{"compound": "KHoO2", "space_group": "No. 166", "system": "element: O, hole: whole", "method": "r²SCAN, with a whole hole", "energy of the first inflection in the oxygen K-edge XANES in the full core-hole (FCH) approximation [eV]": 532.2, "O K-edge first-peak energy with a full core hole [eV]": 533.0, "full-core-hole (FCH) O 1s photoabsorption cross section at the lowest-energy peak [Mb]": 1.195, "position of the most intense feature in the oxygen K-edge spectrum calculated with a full 1s hole [eV]": 533.0}
{"compound": "huntite-type YAB", "system": "element: O, hole: whole", "method": "r²SCAN, with a whole hole", "energy of the first inflection in the oxygen K-edge XANES in the full core-hole (FCH) approximation [eV]": 534.5, "O K-edge first-peak energy with a full core hole [eV]": 535.0, "full-core-hole (FCH) O 1s photoabsorption cross section at the lowest-energy peak [Mb]": 0.735, "position of the most intense feature in the oxygen K-edge spectrum calculated with a full 1s hole [eV]": 539.7}